{"formula": "shorted metal-ferroelectric-metal structure of Pca2_1 Hf₀.₅Zr₀.₅O₂(001) with Hf(0001) as top and bottom electrodes", "case": "8 cation planes thick, ordered alloy, hcp Hf strained to fit the film, abrupt single-domain model, polarization counted from cubic fluorite, polarized from bottom to top, with one O moved from the film's outermost layer into the electrode at the top interface, one per 79 Å², neutral cell", "xc": "r2SCAN+rVV10", "remark": "this method missed its lab check; the electrode is strained by up to 5.1%", "energy to move that O into the electrode [eV]": -0.46}